formula & symmetry & case & theory & result \\
\hline
SrMg3In & I4mm, tetragonal & - & r2SCAN & density ρ 3.16 g/cc; energy above the convex hull of competing phases 79 meV atom⁻¹; atomization energy per atom 2.04 eV/atom; electronic DOS g(EF) 0.69 per eV per atom \\
Pt2Si3 & P6_3/mmc, hexagonal & - & r2SCAN & E_form -0.5 eV/atom \\
Hf3Se & Cmcm, orthorhombic & - & r2SCAN & density ρ 12.76 g/cc; energy above the convex hull of competing phases 64 meV atom⁻¹; atomization energy per atom 6.04 eV/atom; electronic DOS g(EF) 0.55 per eV per atom \\
BaMnO2 & I-42d, tetragonal & - & HSE06 & computed minimum direct band gap 3.52 eV; computed band gap including spin-orbit coupling 2.94 eV \\
Cu3ZnBeO5 & Pmna & - & r2SCAN+U & G-modulus 40 GPa; elastic modulus (E) 112 GPa \\
CaCu3Al2Os2O12 & Pn-3, cubic & - & r2SCAN+U & magnetization M 0.1 μ_B/atom \\
Zn2TeS & Cm, monoclinic & - & r2SCAN & G-modulus 30 GPa; elastic modulus (E) 77 GPa \\
Ca2FeN3 & C2/c, monoclinic & - & r2SCAN & density ρ 3.69 g/cc; energy above the convex hull of competing phases 18 meV atom⁻¹; atomization energy per atom 4.62 eV/atom \\
HfFeB2 & Pnma, orthorhombic & - & r2SCAN & G-modulus 166 GPa; elastic modulus (E) 394 GPa \\
PI3 & P6_3, hexagonal & - & r2SCAN+rVV10 & magnetization M 0.0 μ_B/atom \\
TcMn2B & I-4, tetragonal & - & r2SCAN & magnetization M 0.0 μ_B/atom \\
Ag2TaSbO6 & R-3 & (10-14) surface & r2SCAN & surface energy 1.1 J/m^2 \\
Sc2SnS4 & C2/m, monoclinic & - & r2SCAN+rVV10 & E_form -1.7 eV/atom \\
Li2NbO3 & Immm, orthorhombic & - & r2SCAN & magnetization M 0.0 μ_B/atom \\
Ga3Se4 & P2/c & - & r2SCAN+rVV10 & E_form -0.7 eV/atom \\
Li2BeCl4 & R-3, rhombohedral & - & r2SCAN0 & computed minimum direct band gap 8.47 eV; density ρ 1.73 g/cc; energy above the convex hull of competing phases 23 meV atom⁻¹ \\
Fe2F5 & P-1, triclinic & - & r2SCAN+U & density ρ 3.71 g/cc; energy above the convex hull of competing phases 38 meV atom⁻¹ \\
ZnHfO3 & Pca21 & - & r2SCAN & atomic volume 11 Å^3/atom \\
CaIrGe2 & Cmcm, orthorhombic & - & derived from r2SCAN and from the RPA on formation and cohesion (on r2SCAN's orbitals) & abs(ΔEf(RPA) − ΔEf(DFT)) 0.10 eV/atom \\
DyNiPtO4 & P-1, triclinic & - & r2SCAN+U & E_form -2.0 eV/atom \\
MnRu3 & P6_3/mmc, hexagonal & - & r2SCAN & largest site-resolved magnetic moment 3.27 μB; μ_0M_s 0.25 T; absolute value of the spin polarization at EF 4 %; energy advantage of parallel spin alignment over the best alternative arrangement 167 meV per magnetic atom \\
Cu2OsTaO6 & R-3 & - & r2SCAN+U & magnetization M 0.0 μ_B/atom \\
Ta2O5(CO2) & P1 & - & r2SCAN+rVV10 & magnetization M 0.0 μ_B/atom \\
ScZrF7 & Cmcm, orthorhombic & - & HSE06 & computed VBM–CBM gap 7.8 eV \\
Ca2MgCdAs2I2 & P3m1, trigonal & light: 450, lifetime: 1, gap: HSE06, bands: semilocal & HSE06, with r2SCAN's spin-orbit correction & computed cell absorber Eg 1.92 eV \\
CaMnN2 & P2_1/c, monoclinic & - & PBEsol & E_form -0.8 eV/atom \\
RbFeSiO4 & P31c & start: r²SCAN & spin-polarised G0W0 from r2SCAN (with r2SCAN+U's spin-orbit coupling added) & G0W0 quasiparticle band gap including spin-orbit coupling (r2SCAN starting point) 5.24 eV; splitting between majority- and minority-spin CBMs in r²SCAN-based G0W0 with spin-orbit interaction 0.00 eV; E(lowest empty d) − E_CBM (G₀W₀/r²SCAN + SOC) 0.00 eV \\
Ag2ScRuO5 & P-1 & - & r2SCAN & atomic volume 13 Å^3/atom \\
WCu3As4 & Cm, monoclinic & - & r2SCAN+rVV10 & energy above the convex hull of competing phases 43 meV atom⁻¹; atomization energy per atom 4.12 eV/atom; electronic DOS g(EF) 0.32 per eV per atom \\
Fe7(BF4)F20 & P1, triclinic & - & r2SCAN+U & G-modulus 30 GPa; elastic modulus (E) 64 GPa \\
Zr3WN6 & Ia-3, cubic & - & r2SCANh & E_form -1.4 eV/atom \\
HfOs & Pm-3m, cubic & - & r2SCAN+rVV10 & density ρ 18.10 g/cc; energy above the convex hull of competing phases -244 meV atom⁻¹; atomization energy per atom 8.41 eV/atom; electronic DOS g(EF) 0.13 per eV per atom \\